Computed values

Formula & Symmetry & System & Method & Remark & Result \\
\hline
ZrTi2Te6 & P-31m & - & PBEsol+DMFT & - & max. long-lived d moment (PM state) 0.119 μ_B; maximum equal-time d-shell moment 1.532 μ_B; quasiparticle mass renormalization 1.119 \\
Ni$_{14}$GaAl & P4/mmm & - & PBEsol+DMFT & - & max. long-lived d moment (PM state) 0.264 μ_B; maximum equal-time d-shell moment 1.033 μ_B \\
CrFePd$_3$Pt$_3$ & Amm2 & - & PBEsol+DMFT & - & max. long-lived d moment (PM state) 3.835 μ_B; maximum equal-time d-shell moment 4.014 μ_B \\
CrRh2Sb & I4/mmm & Mn substituting for Cr, 1 in 8 & PBEsol+DMFT & - & max. long-lived d moment (PM state) 3.849 μ_B; maximum equal-time d-shell moment 3.993 μ_B \\
RhGaSe3 & P21/m & sheet, 1 layer & PBEsol+DMFT & - & max. long-lived d moment (PM state) 0.000 μ_B; maximum equal-time d-shell moment 1.165 μ_B \\
Ni2Cu & C2/c & (001) surface, 6.1 Å film & PBEsol+DMFT & - & max. long-lived d moment (PM state) 0.514 μ_B; maximum equal-time d-shell moment 1.024 μ_B; quasiparticle mass renormalization 3.167 \\
NbSn$_3$S$_8$ & P3m1 & bromine substitutional on sulfur (Br$_{S}$) (site 3 of 8), 1 in 24 & PBEsol+DMFT & doubtful: the cells may differ in a second way, such as a distortion that only some of them made, so their differences needn't come from the stated change & max. long-lived d moment (PM state) 0.343 μ_B \\
Sc3CoIn2 & P4/mmm & neutral In-on-Co antisite, 24-atom cell & PBEsol+DMFT & - & max. long-lived d moment (PM state) 0.718 μ_B; maximum equal-time d-shell moment 1.556 μ_B \\